At the HSE06 level, P substituting for C (site 1 of 2) in Ti4C3Sb [P63/mmc] (16.7% P) shows a DOS within ~0.4 eV of EF of 0.318 states/eV per atom.